Relaxed structures from a DFT study of the reaction SiH3CH3* → SiH2CH3* + H* on Co/Si-terminated CoSi(100) precovered with 3.4 CH2CHCH2 per nm²

They can include metastable forms and reference structures, such as a clean host or a free molecule. Learned potentials proposed many of the starting structures, and made any amorphous part.

A slab (C12Co48H20Si48), relaxed in rev-vdW-DF2 with the first 48 atoms held:
128
Lattice="12.4992 0 0 -3.1248 9.3744 0 0 0 25" pbc="T T F"
Co 0 2.219 6
Co 6.25 2.219 6
Co 3.125 5.344 6
Co 9.374 5.344 6
Co 0 8.469 6
Co 6.25 8.469 6
Si 0.983 0 6.055
Si 7.232 0 6.055
Si 4.107 3.125 6.055
Si 10.357 3.125 6.055
Si 0.983 6.25 6.055
Si 7.232 6.25 6.055
Si 4.687 0.58 6.874
Si 10.937 0.58 6.874
Co 2.468 1.562 6.929
Co 8.718 1.562 6.929
Si 1.562 3.704 6.874
Si 7.812 3.704 6.874
Co -0.657 4.687 6.929
Co 5.593 4.687 6.929
Si -1.562 6.829 6.874
Si 4.687 6.829 6.874
Co 2.468 7.812 6.929
Co 8.718 7.812 6.929
Co 4.687 2.468 8.21
Co 10.937 2.468 8.21
Co 1.562 5.593 8.21
Co 7.812 5.593 8.21
Co -1.562 8.718 8.21
Co 4.687 8.718 8.21
Si 0.58 1.562 8.264
Si 6.829 1.562 8.264
Si 3.704 4.687 8.264
Si 9.954 4.687 8.264
Si 0.58 7.812 8.264
Si 6.829 7.812 8.264
Co 5.344 0 9.139
Co 11.594 0 9.139
Si 3.125 0.983 9.084
Si 9.374 0.983 9.084
Co 2.219 3.125 9.139
Co 8.469 3.125 9.139
Si 0 4.107 9.084
Si 6.25 4.107 9.084
Co -0.906 6.25 9.139
Co 5.344 6.25 9.139
Si 3.125 7.232 9.084
Si 9.374 7.232 9.084
Co 0.025 2.222 10.424
Co 6.258 2.226 10.418
Co 3.148 5.344 10.41
Co 9.392 5.364 10.419
Co 0.009 8.484 10.424
Co 6.278 8.479 10.409
Si 4.102 3.119 10.505
Si 10.362 3.115 10.482
Si 0.986 6.251 10.47
Si 7.236 6.27 10.486
Si -2.144 9.371 10.516
Si 4.11 9.364 10.483
Si 4.694 0.566 11.287
Si 10.953 0.561 11.34
Co 8.722 1.528 11.315
Si 1.6 3.681 11.31
Si 7.819 3.707 11.272
Co -0.65 4.679 11.31
Co 5.594 4.684 11.333
Si -1.55 6.795 11.344
Si 4.703 6.793 11.324
Co 2.482 7.761 11.313
Co 2.468 1.53 11.42
Co 8.713 7.808 11.369
Co 1.621 5.604 12.547
Co 4.727 8.671 12.549
Co 4.704 2.465 12.605
Co 10.954 2.469 12.577
Co 7.869 5.626 12.575
Co -1.552 8.64 12.607
Si 6.854 1.547 12.834
Si 9.982 4.694 12.807
Si 0.587 7.768 12.832
Si 6.841 7.801 12.842
Si 0.595 1.502 12.87
Si 3.721 4.68 12.858
Co 8.453 3.117 13.327
Co 2.271 9.302 13.306
Si 0.098 4.012 13.397
Si 6.359 4.033 13.43
Si 9.385 0.956 13.542
Co 2.206 3.079 13.527
Co 8.483 9.299 13.54
Si 3.267 0.821 13.59
Co -0.828 6.079 13.575
Co 5.404 6.119 13.572
Si 3.184 7.174 13.59
Si 9.411 7.175 13.678
C 11.899 0.498 15.512
C 9.401 0.806 15.463
C 2.962 0.955 15.49
C 2.181 2.231 15.505
C 2.78 3.491 15.483
C -0.669 5.321 15.531
C -1.401 6.53 15.494
C 9.597 6.603 15.523
C 4.86 6.9 15.456
C 3.364 7.043 15.509
H 5.395 7.843 15.52
C 7.496 9.308 15.503
H 11.941 1.584 15.617
H 3.864 3.551 15.569
H 9.144 5.606 15.635
C 5.611 5.727 15.625
H 1.141 2.173 15.815
H -1.21 4.395 15.758
H 2.224 4.352 15.85
H -0.868 7.448 15.761
H 7.369 8.256 15.767
H 2.406 0.103 15.901
H 8.492 0.356 15.88
H 9.575 1.782 15.942
H 0.363 5.354 15.891
H 6.671 5.816 15.874
H 2.854 6.162 15.916
H -2.871 9.32 15.902
H 3.928 1.043 16.013
H 5.136 4.819 15.996
H 3.041 7.941 16.058
H 9.208 7.275 16.303
